| crystal | space group | method | result |
|---|---|---|---|
| Sr2NiRhGe2 | Ibam | r2SCAN+rVV10 | Sr 4d partial density of states at the Fermi level per eV per Sr atom 0.43; Ni 3d partial density of states at the Fermi level per eV per Ni atom 0.56; Rh 4d partial density of states at the Fermi level per eV per Rh atom 0.31; Ge 4s partial density of states at the Fermi level per eV per Ge atom 0.040; Ge 4p partial density of states at the Fermi level per eV per Ge atom 0.33 |
| La2MgZn6 | No. 164 | r2SCAN | La 5d partial density of states at the Fermi level per eV per La atom 1.56; La 4f partial density of states at the Fermi level per eV per La atom 0.13; Zn 3d partial density of states at the Fermi level per eV per Zn atom 0.009 |
| TiBe3 | R-3m | r2SCAN | Ti 3d partial density of states at the Fermi level per eV per Ti atom 0.81 |
| Ba6Pd2Pt | No. 58 | r2SCAN | Ba 5d partial density of states at the Fermi level per eV per Ba atom 0.42; Pd 4d partial density of states at the Fermi level per eV per Pd atom 0.027; Pt 5d partial density of states at the Fermi level per eV per Pt atom 0.033 |
| SrPdGa | No. 194 | r2SCAN | Sr 4d partial density of states at the Fermi level per eV per Sr atom 0.44; Pd 4d partial density of states at the Fermi level per eV per Pd atom 0.21; Ga 4s partial density of states at the Fermi level per eV per Ga atom 0.051; Ga 4p partial density of states at the Fermi level per eV per Ga atom 0.96 |
| Ba5Pd2Ga | No. 140 | r2SCAN | Ba 5d partial density of states at the Fermi level per eV per Ba atom 0.58; Pd 4d partial density of states at the Fermi level per eV per Pd atom 0.077; Ga 4s partial density of states at the Fermi level per eV per Ga atom 0.027; Ga 4p partial density of states at the Fermi level per eV per Ga atom 0.72 |
| HfPd6Cu2 | No. 12 | r2SCAN | Hf 5d partial density of states at the Fermi level per eV per Hf atom 0.36; Pd 4d partial density of states at the Fermi level per eV per Pd atom 0.27; Cu 3d partial density of states at the Fermi level per eV per Cu atom 0.093 |
| V2CoPt | No. 123 | r2SCAN | V 3d partial density of states at the Fermi level per eV per V atom 1.14; Co 3d partial density of states at the Fermi level per eV per Co atom 0.46; Pt 5d partial density of states at the Fermi level per eV per Pt atom 0.18 |
| V4W3Rh | No. 47 | r2SCAN | V 3d partial density of states at the Fermi level per eV per V atom 0.62; W 5d partial density of states at the Fermi level per eV per W atom 0.41; Rh 4d partial density of states at the Fermi level per eV per Rh atom 0.65 |
| PtCrO2 | No. 166 | r2SCAN+U | Pt 5d partial density of states at the Fermi level per eV per Pt atom 0.31; Cr 3d partial density of states at the Fermi level per eV per Cr atom 0.007; O 2p partial density of states at the Fermi level per eV per O atom 0.010 |
| Pt2AuZn4 | Cmmm | r2SCAN | Pt 5d partial density of states at the Fermi level per eV per Pt atom 0.20; Au 5d partial density of states at the Fermi level per eV per Au atom 0.033; Zn 3d partial density of states at the Fermi level per eV per Zn atom 0.006 |
| LaFe2Ga2C | No. 123 | r2SCAN | La 5d partial density of states at the Fermi level per eV per La atom 0.70; La 4f partial density of states at the Fermi level per eV per La atom 0.078; Fe 3d partial density of states at the Fermi level per eV per Fe atom 0.50; Ga 4s partial density of states at the Fermi level per eV per Ga atom 0.027; Ga 4p partial density of states at the Fermi level per eV per Ga atom 0.21; C 2p partial density of states at the Fermi level per eV per C atom 0.13 |
| Sr2Zn3Ge | No. 69 | r2SCAN | Sr 4d partial density of states at the Fermi level per eV per Sr atom 0.53; Zn 3d partial density of states at the Fermi level per eV per Zn atom 0.006; Ge 4s partial density of states at the Fermi level per eV per Ge atom 0.020; Ge 4p partial density of states at the Fermi level per eV per Ge atom 0.42 |
| RhSi | No. 14 | r2SCAN | Rh 4d partial density of states at the Fermi level per eV per Rh atom 0.093; Si 3p partial density of states at the Fermi level per eV per Si atom 0.036 |
| Y2CoRh | P4/mmm | r2SCAN | Y 4d partial density of states at the Fermi level per eV per Y atom 0.13; Co 3d partial density of states at the Fermi level per eV per Co atom 0.040; Rh 4d partial density of states at the Fermi level per eV per Rh atom 0.24 |
| Hf2IrAu | No. 123 | r2SCAN | Hf 5d partial density of states at the Fermi level per eV per Hf atom 0.81; Ir 5d partial density of states at the Fermi level per eV per Ir atom 0.68; Au 5d partial density of states at the Fermi level per eV per Au atom 0.12 |